According to AM05, RuPtRhAl in F-43m has a theoretical band gap of 0.00 eV.
According to WC, ordered Cd0.75Zn0.25S0.75Te0.25 in Amm2 has a theoretical band gap of 0.00 eV.
At the DD-r²SCANH level, GaB5N4P2 in P-6m2 shows a theoretical band gap of 1.57 eV.
According to optPBE-vdW, La3YSc2O6 in C2/m (ε_[001] = +1%, uniaxial) has a theoretical band gap of 0.00 eV.
According to DFT-HSE06, SbTe in Fm-3m (on the lattice of AsTe) has a theoretical band gap of 0.00 eV.
According to PBEsol+D3, xenon in Fm-3m (2 GPa) has a theoretical band gap of 6.16 eV. In the lab, Xe (solid, Fm-3m) at ambient pressure shows a band gap of 9.28 eV (exciton absorption spectrum).
According to rev-vdW-DF2, Al2P2SnO8 in P-3 has a theoretical band gap of 0.00 eV.
According to SOGGA, CuGe2As3 in Cc has a theoretical band gap of 0.00 eV.